Calculated properties

Q: What does r2SCAN give for the NbTi2C3(010) surface (space group Pnma)?
A: The workfunction is 3.91 eV.